DFT results

According to ωB97X-D3(BJ), the gas-phase ligand exchange ZrCl4 + Al(C2H5)3 → Zr(C2H5)Cl3 + Al(C2H5)2Cl has a Zr-C distance (new bond in the first product) of 2.15 Å, a Zr-C Mayer bond order (new bond in the first product) of 1.04, a Hirshfeld charge on the Zr in the first product of 0.61 e, a Al-Cl distance (new bond in the second product) of 2.11 Å, a Al-Cl Mayer bond order (new bond in the second product) of 1.14 and a Hirshfeld charge on the Al in the second product of 0.56 e.

At the ωB97X-D3(BJ) level, gaseous ZrEtCl3⁺ (doublet, cation of: trichloro(ethyl)zirconium) shows a Zr-C distance (center to ligand) of 2.442 Å, a Zr-Cl distance (center to ligand) of 2.271 Å, a smallest C-Zr-Cl angle of 99 degrees, a largest C-Zr-Cl angle of 113 degrees, a smallest Cl-Zr-Cl angle of 111 degrees and a largest Cl-Zr-Cl angle of 114 degrees.

At the ωB97X-D3(BJ) level, gaseous ZrMe⁻ (triplet, anion of: methylzirconium) shows a Zr-C distance of 2.273 Å.

At the ωB97X-D3(BJ) level, gaseous ZrMe(OMe)⁻ (doublet, anion of: methoxo(methyl)zirconium) shows a Zr-C distance (center to ligand) of 2.271 Å, a Zr-O distance of 1.963 Å and a C-Zr-O angle of 141 degrees.